According to vdW-DF3-opt1, tetragonal Sr4Zn in I4/m, No. 87 has a density of states within about 0.2 eV of the Fermi level of 1.246 states/eV per atom.

According to GGA-PBEsol, monoclinic MnIr5 in P2/m, No. 10 has a density of states within about 0.4 eV of the Fermi level of 0.970 states/eV per atom, a spin polarisation near the Fermi level of 11.63 % and a largest spin moment on one atom of 2.039 μB.

At the HSE level, the (100) surface plane of tetragonal Zr4N5 in I4/m, No. 87 (10.8 Å thin film) shows a work function of 2.18 eV.

At the GGA-PBEsol level, the (100) surface plane of tetragonal Cs2IrCl4Br2 in I4/mmm, No. 139 (11.1 Å thin film) shows a surface energy of 0.12 J/m².